crystal & space group & system & functional & remark & result \\
\hline
SnSi2O6 & C222 & C222 order with 33% unlike pairs & DFT (r2SCAN) & - & volume per atom 15.9 Å³/atom \\
GaTaO$_{4}$ & Pnc2, orthorhombic & - & DFT (r2SCAN) & - & volume per atom 10.7 Å³/atom \\
TiNb$_{2}$Mo$_{9}$ & Immm, orthorhombic & - & SevenNet-l3i5 (machine-learned potential) & - & bulk modulus B 221 GPa \\
Li$_{2}$Y$_{2}$SiS$_{6}$ & Cc, monoclinic & - & r²SCANh & - & computed electronic band gap 3.46 eV \\
NbWCo10 & P312 & - & SevenNet-0 (machine-learned potential) & - & c$_{44}$ 58.54 GPa; Poisson's ratio (Hill) 0.366; v$_{L}$ (polycrystal) 5.444 km s⁻¹; aggregate shear-wave velocity V$_{S}$ 2.506 km s⁻¹; Debye characteristic temperature from elastic data 370.4 K \\
COTe & R3m, rhombohedral & pressure: 0.5 GPa & rVV10 & without LO-TO splitting & highest optical phonon frequency at Γ 1872 cm-1 \\
Cd$_{2}$Mg$_{8}$Se$_{3}$STe$_{6}$ & Pm, monoclinic & - & PET-OMAD-S (machine-learned potential) & - & polycrystalline shear modulus in the Voigt-Reuss-Hill approximation 12.52 GPa; Young's modulus E in the Hill approximation 33.97 GPa; Poisson's ratio (Hill) 0.357; v$_{L}$ (polycrystal) 3.745 km s⁻¹; aggregate shear-wave velocity V$_{S}$ 1.768 km s⁻¹; Debye characteristic temperature from elastic data 190.3 K \\
Ag5Al4 & P-1 & +0.75% uniaxial strain along [001] & EAM (force field) & - & volume per atom 16.9 Å³/atom \\
TiNbSb & I4mm, tetragonal & - & RPA@r²SCAN & - & formation energy from the elements -0.40 eV/atom \\
Ti$_{3}$MoRu$_{3}$Co & P4mm, tetragonal & - & hybrid DFT (HSE06) & - & density of states within about 0.2 eV of the Fermi energy 0.287 states/eV per atom; spin polarization near E$_{F}$ 9.39 %; highest spin moment of any atom 1.974 μ_B \\
YAuO$_{2}$ & P6$_{3}$/mmc, hexagonal & -3% [11$\bar{2}$0] uniaxial strain & DFT (PBEsol) & - & volume per atom 15.9 Å³/atom \\
MgPbSSe & R3m & +1.2% uniaxial strain along [0001] & DFT (PBEsol) & - & volume per atom 23.0 Å³/atom \\
AuP$_{3}$O$_{8}$ & C2/m, monoclinic & - & DFT (LDA) & - & volume per atom 11.7 Å³/atom \\
Ru$_{3}$Ni & P4/mmm, tetragonal & - & DFT (PBEsol) & - & bulk modulus B 308 GPa \\
Ba$_{2}$PdSe & R$\bar{3}$m, rhombohedral & - & M05 & - & computed electronic band gap 1.69 eV \\
MgAl$_{2}$O$_{4}$ spinel & Fd$\bar{3}$m, cubic & (110)-plane biaxial strain: -1.5%, cell clamped out of plane & MACE-MPA-0 (machine-learned potential) & - & energy difference ΔE with respect to the unstrained lattice 6.398 meV per atom; average in-plane stress (σ$_{xx}$ + σ$_{yy}$)/2 (tensile > 0) -7.290 GPa \\